Simulation summary

crystal & symmetry & case & functional & remark & result \\
\hline
BiSbTe$_3$ & R3m & - & r2SCAN + SOC & The undoped crystal's own electrons and holes change the coefficient by 10 μV/K or more up to 10¹⁹ per cm³ at 300 K, up to 10²⁰ at 600 K and up to 10²⁰ at 900 K, and the second set's often at heavier doping and lower temperature too. Those values hang on the gap, and on giving electrons and holes the same relaxation time. r2SCAN usually makes a gap too narrow. HSE06 gives these bands a gap of 0.07 eV & equilibrium electron-hole pair density of the undoped crystal at 300 K 2.6e+18 cm^-3; equilibrium electron-hole pair density of the undoped crystal at 600 K 1.7e+19 cm^-3; equilibrium electron-hole pair density of the undoped crystal at 900 K 4.5e+19 cm^-3 \\
ThNI & P4/nmm & - & r2SCAN and r2SCAN+rVV10 & - & electronic dielectric constant 5.70; ionic dielectric constant ε$_{ion}$ 11.0; refractive index 2.39; birefringence magnitude 0.256; below-gap reflectance 0.168; electronic contribution to the polarizability 11.4 Å³ per formula unit \\
MgNiPt$_2$O$_6$ & Cmmm & T/K = 600 & r2SCAN+U & - & a-axis lattice thermal conductivity of a single 100 nm grain 7.0 W/(m·K); lattice thermal conductivity along the b axis within a single 100 nm grain 5.6 W/(m·K); c-axis lattice thermal conductivity of a single 100 nm grain 11 W/(m·K) \\
NiIn2GeO6 & R3 & - & r2SCAN+U and HSE06 & - & elastic tensor component C$_{15}$ 7.4 GPa \\
monoclinic Ga2S3 & Cc & - & r2SCAN & - & NLO coefficient d$_{powder}$ 8.90 pm/V; largest second-harmonic generation d coefficient for all-parallel polarisations 18.8 pm/V; Miller's rule coefficient Δ 0.100 pm/V \\
AgNi2VS4 & P-42m & - & r2SCAN & - & largest phonon frequency in the Brillouin zone 442 cm-1; phonon band centre 222 cm-1; θ$_D$ (from mean phonon frequency) 427 K; largest phonon band gap 48 cm-1; E$_{ZPE}$ 41.4 meV per atom; c$_V$(298 K) 0.438 J/g·K \\
Nd$_3$MnGaS$_7$ & P6$_3$ & - & r2SCAN and HSE06 & signs depend on the cell's orientation & e14 coefficient -0.04 C/m²; e15 coefficient 0.08 C/m²; e31 coefficient 0.12 C/m²; e33 coefficient -1.61 C/m² \\
MgSe$_2$ & Pnnm & T/K = 300 & r2SCAN & - & frequency at which the normalised accumulated lattice thermal conductivity for 100 nm crystallites reaches 50% 70 cm-1; frequency at which the normalised accumulated lattice thermal conductivity for 100 nm crystallites reaches 90% 115 cm-1 \\